Q: What does PET-MAD-S 1.6 (machine-learned potential) give for Ti2GaC MAX phase (P6_3/mmc)?
A: The E_f is -0.89 eV/atom.

Q: What does MS0 give for Ta3Ti2Ru7 (P-3m1) (remark: doubtful: it includes the strain energy of another functional's geometry)?
A: The E_f is -0.20 eV/atom.